DFT results

At the scalar-relativistic r²SCAN level, an isolated pair of neutral Co and I atoms (lowest electronic state found, positive if the I end is positive) shows a dipole moment at R = 1.3 Å of -0.69 D, a dipole moment at R = 1.4 Å of -1.19 D, a dipole moment at R = 1.5 Å of -1.51 D, a dipole moment at R = 1.6 Å of -2.12 D, a dipole moment at R = 1.8 Å of -2.60 D and a dipole moment at R = 2 Å of -3.10 D. According to scalar-relativistic r²SCAN, the isolated neutral N–Pd diatomic system (lowest-energy state found, μ > 0 for Pd(δ+) polarity) has a dipole moment at R = 0.15 Å of -0.20 D, a dipole moment at R = 0.2 Å of 0.38 D, a dipole moment at R = 0.25 Å of 0.65 D, a dipole moment at R = 0.3 Å of 0.69 D, a dipole moment at R = 0.35 Å of 0.40 D and a dipole moment at R = 0.4 Å of -0.13 D. According to scalar-relativistic r²SCAN, the isolated neutral Mg–Zn diatomic system (lowest-energy state found, μ > 0 for Zn(δ+) polarity) has a dipole moment at R = 0.2 Å of -5.89 D, a dipole moment at R = 0.25 Å of -3.96 D, a dipole moment at R = 0.3 Å of -3.47 D, a dipole moment at R = 0.35 Å of -2.44 D, a dipole moment at R = 0.4 Å of -0.17 D and a dipole moment at R = 0.45 Å of 1.06 D. According to scalar-relativistic r²SCAN, the isolated neutral Na–Pt diatomic system (lowest-energy state found, μ > 0 for Pt(δ+) polarity) has a dipole moment at R = 0.25 Å of 0.13 D, a dipole moment at R = 0.3 Å of -1.17 D, a dipole moment at R = 0.35 Å of -1.19 D, a dipole moment at R = 0.4 Å of 2.34 D, a dipole moment at R = 0.45 Å of 2.50 D and a dipole moment at R = 0.5 Å of 3.17 D. According to scalar-relativistic r²SCAN, the isolated neutral Ga–In diatomic system (lowest-energy state found, μ > 0 for In(δ+) polarity) has a dipole moment at R = 1.3 Å of -0.05 D, a dipole moment at R = 1.4 Å of 0.04 D, a dipole moment at R = 1.5 Å of 0.11 D, a dipole moment at R = 1.6 Å of 0.17 D, a dipole moment at R = 1.8 Å of 0.28 D and a dipole moment at R = 2 Å of 0.36 D. According to ωB97M-V without VV10//ωB97X-D3(BJ), gaseous Ru(CO)4(PH3) (name: tetracarbonyl(phosphine)ruthenium) has a magnitude of the dipole moment of 3.23 D. At the PBE0-D3(BJ) level, gaseous Ga(dmamp)3 (dmamp: 1-dimethylamino-2-methyl-2-propoxo) shows a magnitude of the dipole moment of 1.08 D, an ε_HOMO of -5.83 eV, a computed HOMO-LUMO separation of 5.60 eV, a zero-point vibrational energy (ZPVE) of 1581.1 kJ/mol, a S°(298 K) of 794 J/(mol K) and a strongest IR band position (harmonic) of 3013 1/cm. According to scalar-relativistic r²SCAN, the isolated neutral Ni–Se diatomic system (lowest-energy state found, μ > 0 for Se(δ+) polarity) has a dipole moment at R = 1.2 Å of -0.58 D, a dipole moment at R = 1.3 Å of -1.11 D, a dipole moment at R = 1.4 Å of -1.51 D, a dipole moment at R = 1.5 Å of -1.84 D, a dipole moment at R = 1.6 Å of -2.17 D and a dipole moment at R = 1.8 Å of -2.81 D. At the scalar-relativistic r²SCAN level, the isolated neutral Mn–Ir diatomic system (lowest-energy state found, μ > 0 for Ir(δ+) polarity) shows a dipole moment at R = 0.3 Å of 0.44 D, a dipole moment at R = 0.35 Å of 0.27 D, a dipole moment at R = 0.4 Å of -2.10 D, a dipole moment at R = 0.45 Å of -1.47 D, a dipole moment at R = 0.5 Å of -1.02 D and a dipole moment at R = 0.6 Å of 1.07 D. At the ωB97M-V without VV10//ωB97X-D3(BJ) level, gaseous WCl2(NH2) (name: amidodichlorotungsten) shows a magnitude of the dipole moment of 3.20 D. According to ωB97X-D3(BJ), gaseous Hf(OSi(NH2)3)Cp2Cl has a permanent electric dipole moment (μ) of 2.54 D. According to PBE0-D3(BJ), gaseous TeCl(OtBu) has a magnitude of the dipole moment of 2.52 D, an ε_HOMO of -6.19 eV, a computed HOMO-LUMO separation of 4.13 eV, a zero-point vibrational energy (ZPVE) of 332.4 kJ/mol, a S°(298 K) of 412 J/(mol K) and a strongest IR band position (harmonic) of 1201 1/cm. According to PBE0-D3(BJ), gaseous [InBr]2 has a magnitude of the dipole moment of 0.01 D, an ε_HOMO of -6.51 eV, a computed HOMO-LUMO separation of 4.72 eV, a zero-point vibrational energy (ZPVE) of 3.6 kJ/mol, a S°(298 K) of 388 J/(mol K) and a strongest IR band position (harmonic) of 147 1/cm. At the ωB97M-V without VV10//ωB97X-D3(BJ) level, gaseous BMeI2 (name: diiodo(methyl)borane) shows a magnitude of the dipole moment of 1.25 D. According to ωB97M-V without VV10//ωB97X-D3(BJ), gaseous W(CO)(N2) (name: carbonyl(dinitrogen)tungsten) (remark: a ground state's spin is unsure) has a magnitude of the dipole moment of 2.60 D. According to scalar-relativistic r²SCAN, an isolated pair of neutral Br and Hg atoms (lowest electronic state found, positive if the Hg end is positive) has a dipole moment at R = 0.35 Å of -3.74 D, a dipole moment at R = 0.4 Å of -3.08 D, a dipole moment at R = 0.45 Å of -0.50 D, a dipole moment at R = 0.5 Å of 3.13 D, a dipole moment at R = 0.6 Å of 0.99 D and a dipole moment at R = 0.7 Å of -0.89 D. At the ωB97X-D3(BJ) level, gaseous Mo(NH2)2Cl4 shows a permanent electric dipole moment (μ) of 0.02 D. According to ωB97X-D3(BJ), gaseous InHCl2 has a permanent electric dipole moment (μ) of 2.61 D. At the PBE0-D3(BJ) level, gaseous [AlCl2Br]2 shows a magnitude of the dipole moment of 0.01 D, an ε_HOMO of -8.91 eV, a computed HOMO-LUMO separation of 7.61 eV, a zero-point vibrational energy (ZPVE) of 26.6 kJ/mol, a S°(298 K) of 482 J/(mol K) and a strongest IR band position (harmonic) of 429 1/cm. At the PBE0-D3(BJ) level, gaseous [Sr(OiPr)2]2 shows a magnitude of the dipole moment of 9.67 D, an ε_HOMO of -5.51 eV, a computed HOMO-LUMO separation of 4.17 eV, a zero-point vibrational energy (ZPVE) of 1017.8 kJ/mol, a S°(298 K) of 766 J/(mol K) and a strongest IR band position (harmonic) of 1192 1/cm. At the PBE0-D3(BJ) level, gaseous Zr(N(CH3)2)3Cp shows a μD of 0.27 D, an ε_HOMO of -5.50 eV, a computed HOMO/LUMO gap, ΔE(H-L) of 5.17 eV, a zero-point vibrational energy (ZPVE) of 861.6 kJ/mol and a S°(298 K) of 606 J/(mol K). According to scalar-relativistic r²SCAN, an isolated pair of neutral Te and I atoms (lowest electronic state found, positive if the I end is positive) has a dipole moment at R = 1.4 Å of 1.16 D, a dipole moment at R = 1.5 Å of 1.21 D, a dipole moment at R = 1.6 Å of 1.23 D, a dipole moment at R = 1.8 Å of 1.20 D, a dipole moment at R = 2 Å of 1.04 D and a dipole moment at R = 2.2 Å of 0.75 D. At the PBE0-D3(BJ) level, gaseous TeH(hmds) (hmds: bis(trimethylsilyl)amido) shows a magnitude of the dipole moment of 0.41 D, an ε_HOMO of -6.13 eV, a computed HOMO-LUMO separation of 5.03 eV, a zero-point vibrational energy (ZPVE) of 618.0 kJ/mol, a S°(298 K) of 569 J/(mol K) and a strongest IR band position (harmonic) of 947 1/cm. At the PBE0-D3(BJ) level, gaseous TiCl3(OSiH3) shows a magnitude of the dipole moment of 2.43 D, an ε_HOMO of -9.26 eV, a computed HOMO-LUMO separation of 6.13 eV, a zero-point vibrational energy (ZPVE) of 88.6 kJ/mol, a S°(298 K) of 416 J/(mol K) and a strongest IR band position (harmonic) of 937 1/cm.